Calculated properties

r2SCAN-L predicts that cubic WC (at the lattice parameters of TiC) (remark: doubtful) has a mean magnitude of the group velocity on the Fermi surface of 7.387 10⁵ m/s.